First-principles data

Mn3ZnS2Te2 (R3m) by PBEsol (remark: not the ground state) -> E_f -0.21 eV/atom
cubic In₂NZr₆ (Fm-3m) by HSE06 -> volume per atom 20.2 Å³/atom